Task: estimate the r2SCAN-L result for SrAu₄In (F4̄3m).
Answer: electronic density of states near the Fermi level (within about 0.2 eV) 0.574 states/eV per atom

Task: estimate the LAK result for ScAgAlSn (Pmmm) (on the lattice of ScAgGaSn).
Answer: electronic density of states near the Fermi level (within about 0.2 eV) 0.321 states/eV per atom and average Fermi velocity 7.800 10⁵ m/s